DFT results

r2SCAN+rVV10 predicts that the etch step (*O)2SiF2 + HBr(g) → (*O)SiBrF2 + *OH (HBr breaking the Si-O back bond; once the site has reacted with 1 HF) on amorphous SiO2 with 4.1 OH per nm² (at the Si that starts bonded to F at 1.57, F at 1.58, O at 1.60 and O at 1.61 Å, whose 1.61 Å bond breaks, 1.45 nm² cell) (remark: one patch of a glass that a learned potential made; one site of one small amorphous model; the surface is metastable, as it has a lower form) has an E_HOMO (slab, before reaction, vs. vacuum) of -8.03 eV, a slab LUMO energy vs. vacuum before the reaction step of -1.70 eV and a change in surface-normal dipole per cell at the TS vs. the pre-reaction surface (outward positive) of -0.23 e Å.
r2SCAN+rVV10 gives the reaction BCl3(g) → BCl2* + Cl* (dissociative adsorption) at the two atoms of one dimer (bare Si and bare Si) on otherwise chlorine-terminated Si(001)-2×1 surface (2.36 nm² cell) (remark: its k-points omit Γ, so the gap may be too wide) a pre-reaction HOMO level of the slab relative to E_vac of -6.06 eV and an energy of the slab's lowest unoccupied state relative to the vacuum level before reaction of -4.90 eV.